DFT results

Within PBE0-D3(BJ), gaseous V(OEt)4 is found to have an electric dipole moment of 1.73 D, an energy of the highest occupied molecular orbital of -6.09 eV, a calculated HOMO-LUMO separation of 4.52 eV, a zero-point vibrational energy (ZPVE) of 739.6 kJ/mol, a standard molar entropy S°_m(298 K) of 600 J/(mol K) and a harmonic wavenumber of the strongest infrared band of 1096 cm-1.
gaseous SiCl3SiClF2 was studied in ωB97X-D3(BJ), where its electric dipole moment equals 0.65 D.